Computed values

C6H11NO5 in P1, No. 1
functional: r2SCAN+D3(BJ)
theoretical band gap: 5.3 eV

BaAgPSe4 in I-4, No. 82
functional: HSE06
density: 4.160 g/cm³
mean distance to the nearest neighbour: 2.418 Å
lattice constant a: 7.453 Å
lattice constant c: 8.509 Å
mean distance from the Se site to its first shell of neighbours: 2.208 Å

ordered MgS0.5Te0.5 in Pmc21, No. 26
functional: PBEsol
density: 3.153 g/cm³
mean distance to the nearest neighbour: 2.536 Å
lattice constant a: 4.305 Å
lattice constant b: 7.401 Å
lattice constant c: 6.885 Å
mean distance from the Mg site to its 4 nearest neighbours: 2.620 Å

ordered Sb2S1.5SeTe0.5 in P3m1, No. 156, uniaxial strain ∥ [1-100]: -1.5%
functional: HSE06+D3
mean transverse strain: 0.492 %

hedenbergite (CaFeSi2O6), in the ferromagnetic phase
functional: PBEsol
largest spin moment on one atom: 3.397 μB

CrPt4Ni3 in I4/mmm
functional: PET-OMat-S (machine-learned potential)
elastic constant C44: 113.6 GPa
Poisson's ratio (Hill average): 0.314
longitudinal speed of sound in a polycrystal: 4.617 km/s
transverse speed of sound in a polycrystal: 2.404 km/s
elastic Debye temperature: 336.3 K

Nb3Zn2 in I4/mmm, No. 139
functional: PET-MAD-S 1.6 (machine-learned potential)
volume: 17 Å³/atom

As2S2Se in R3m, -0.5% biaxial strain in the (0001) plane
functional: HLE17
mean electron effective mass: 0.23 m_e

ordered Ba0.5Ca0.5RuO3 in P3m1, No. 156
functional: SevenNet-0 (machine-learned potential)
formation energy: -1.7 eV/atom

Zr2WSi2 in P4/mbm, No. 127, +2.4% (001) biaxial strain, out-of-plane dimension fixed
functional: r2SCAN
density of states within about 0.2 eV of the Fermi level: 0.315 states/eV per atom
energy relative to the unstrained cell: 26.37 meV/atom
mean in-plane stress, positive in tension: 9.796 GPa

ordered Mg0.2Hg0.8S0.2Te0.8 in I-4m2, No. 119
functional: PBEsol
formation energy: -0.3 eV/atom

PtNiGe2 in Pm, No. 6, +1.2% biaxial strain parallel to (100)
functional: PET-OMat-S (machine-learned potential)
volume: 15 Å³/atom

B2CSe in I-42d, on the lattice of B2CS
functional: AM05
hole mass (harmonic mean over directions): 0.335 m_e

CrGa2 in P6/mmm, No. 191
functional: r2SCAN
formation energy: 0.1 eV/atom

Al6NP4As in P3m1, at 4 GPa
functional: HSE06
change in volume: -3.826 %

TaPd6Al in P4/mmm, No. 123
functional: EAM (force field)
volume: 15 Å³/atom

FePt3Ni2 in P1, No. 1, P1-ordered
functional: HSE06
net magnetic moment: 1.1 μB/atom

ordered Mg0.2Cd0.2Zn0.6Se in Imm2, No. 44
functional: r2SCAN
hole mass (harmonic mean over directions): 0.356 m_e

Co2PdPtMn8 in C2/m, No. 12, in the Co2PdPtNi8 lattice
functional: optPBE-vdW
remark: doubtful: the run may have ended in a false, metastable or unconverged electronic or spin state
net magnetic moment: 0.2 μB/atom

Y4O3 in I4/mmm, No. 139
functional: MACE-MPA-0 (machine-learned potential)
bulk modulus: 114 GPa

LaCoNb2O7Br in P4/mmm, No. 123, -0.75% biaxial strain parallel to (001)
functional: HSE06
net magnetic moment: 0.2 μB/atom

ordered RuNiGe1.5Si0.5 in Pm, No. 6
functional: PET-OMat-S (machine-learned potential)
volume: 14 Å³/atom

HfZrPt2AlBi in I-4, No. 82, uniaxial strain ∥ [001]: +2%
functional: mBJ
theoretical smallest direct gap: 0.979 eV

Nb6CuP2 in P-62m, No. 189
functional: PBEsol
volume: 16 Å³/atom